Formula & Space group & Case & Theory & Result & experiment \\
\hline
YHfPt$_{2}$ & P4/mmm & - & r2SCAN & ΔE$_{f}$ -1.20 eV atom⁻¹ & - \\
PbMgS2 & P3m1 & - & r2SCAN & average electron effective mass 0.52 m₀ & - \\
CuCdHgGaSe$_{4}$ & I$\bar{4}$ & - & r2SCAN & lattice parameter along the a axis 5.832 Å; unit cell dimension c 11.93 Å; calculated density 6.236 g/cm^3; mean nearest-neighbour distance 2.494 Å & - \\
Co$_{2}$Pt$_{5}$Pd$_{3}$Si$_{5}$ & R3m & - & PET-OMat-S (machine-learned potential) & mean atomic volume 15.7 Å³/atom & - \\
NbCr$_{3}$Al$_{2}$C$_{2}$ & P3m1 & -3% biaxial strain in the (0001) plane & r2SCAN & ε$_{zz}$ (z normal to the (0001) plane) 2.015 % & - \\
beta-tungsten silicide & - & - & r2SCAN & optical absorption threshold at 10 per micron 1.273 eV; optical reflectance for 589 nm light 54.96 %; n(589 nm) 5.851; imaginary part of the refractive index at 589 nm 2.243; n(193 nm) 2.561; imaginary part of the refractive index at 193 nm 3.546 & WSi2 (C11b, I4/mmm): refractive index 3.793 (single crystal, at 400 nm, in the basal plane, reflectivity and ellipsometry) \\
Hf2Si & I4/mcm & +3% uniaxial strain along [100] & HSE06 & calculated energy band gap 0.00 eV & - \\
MgVF$_{6}$ & C2/m & C2/m order with 100% unlike pairs & MACE-MPA-0 (machine-learned potential) & mean atomic volume 14.9 Å³/atom & - \\